DFT results

Q: What does transition-state theory on optB88-vdW//r2SCAN+rVV10 give for the reaction O-H* + Hf(NO3)4 → O-Hf(NO3)3* + HNO3 at a full inhibitor layer of aniline (bound by aniline + OH* → C6H6N* + H2O; 4.2 per nm²), less one molecule per cell, on a-HfO2 (6.7 OH/nm²) (in-plane cell area 1.19 nm², pressure of the gas 10 Pa) (remark: not checked against measurements; from a constrained structure, not a true saddle; one patch of a glass that a learned potential made; with estimated vibrations)?
A: The Arrhenius activation energy of the surface reaction starting from the adsorbed state at 250 °C is 0.40 eV, the log10 of the surface reaction rate constant relative to the adsorbed state, k in s⁻¹, T = 250 °C is 6.2 and the log10 of the probability of reaction per gas-surface collision at 250 °C is -3.0.

Q: What does transition-state theory on r2SCAN+rVV10 give for the reaction Ru(dmpd)* + H2 → RuH* + Hdmpd on methylated amorphous SiO2 (a model of SiOCH), with 2.8 Si-CH3 and 1.4 OH per nm², carrying the product of O-H* + Ru(dmpd)2 → O-Ru(dmpd)* + Hdmpd (1.45 nm² cell, gas at 10 Pa) (remark: not checked against measurements; a spin crossing wasn't calculated; one patch of a glass that a learned potential made; the precursor's own reaction is doubtful; the slab may have a lower form)?
A: The Arrhenius activation energy of the surface reaction starting from the adsorbed state at 250 °C is 0.25 eV, the log10(ν / s⁻¹) of the reaction out of the adsorbed state at 250 °C is 12.5, the log10 of the surface reaction rate constant relative to the adsorbed state, k in s⁻¹, T = 250 °C is 10.2, the log10 of the reverse rate constant in s⁻¹ at 250 °C is 12.1 and the log10 of the one-way (forward) rate per site in s⁻¹ at 250 °C, with no reverse reaction is 4.2.